{"compound": "a-InGaZnO4 (low density, 5.24 g/cc)", "system": "O atom (bonded to 2 Ga and 2 Zn; 2.25 Å from the defect) at interstitial H (charge -1; as a hydroxyl; nearest metals Ga at 2.6 Å, In at 2.7 Å, In at 2.7 Å, In at 2.9 Å and Zn at 3.0 Å)", "method": "HSE06 on r2SCAN geometries", "remark": "such values missed their lab check; a learned potential made the glass; metals trap two of the electrons, and in HSE06 such forms are almost never as stable as charge +1; includes a lasting rearrangement of the glass", "¹⁷O quadrupolar coupling constant C_Q [MHz]": 3.22}